At the DFT (r2SCAN) level, the potassium oxide K₂O₂ [Cmce] shows a mean electron effective mass of 1.12 m_e. According to r2SCAN+rVV10, HfSrSeS₂ [Pnma] has a mean electron effective mass of 0.50 m_e. According to DFT (r2SCAN), the lithium calcium phosphide Li₄CaP₂ [R3̄m] has a mean electron effective mass of 0.47 m_e. According to r2SCAN+rVV10, NbS₂Br₂ [C2/m] has a mean electron effective mass of 1.27 m_e. According to r2SCAN+rVV10, YNiSb [F-43m] has a mean electron effective mass of 0.68 m_e. At the r2SCAN+rVV10 level, the lead aluminum iodide PbAlI₅ [P4/n] shows a mean electron effective mass of 0.27 m_e. According to r2SCAN+rVV10, SnRa₃SeS₃ [R3m] has a mean electron effective mass of 0.64 m_e. At the DFT (r2SCAN) level, the zirconium platinum indium antimonide Zr₂Pt₂InSb [P4̄m2] shows a mean electron effective mass of 1.03 m_e.